Task: estimate the transition-state theory on optB88-vdW//r2SCAN+rVV10 (no better than guessing on published processes) result for the initial uptake of bis(ethylcyclopentadienyl)ruthenium with no inhibitor on bare Ir(111) against SiOCH (modelled by methylated amorphous SiO<sub>2</sub> with 2.8 Si-CH<sub>3</sub> and 1.4 OH per nm²) (partial pressure of the precursor: 10 Pa) (remark: r2SCAN+rVV10 missed its lab check on sticking probabilities; first steps on ideal surfaces, not a film's selectivity; one patch of a glass that a learned potential made; the slab may have a lower form; this approach missed its lab check on selectivity; uptake on Ir(111) may be too high; uptake on SiOCH may be too high).
Answer: log10 of the relative uptake rate on Ir(111) versus SiOCH at 250 °C 14.7 and log10 of the relative uptake rate on Ir(111) versus SiOCH at 350 °C 12.4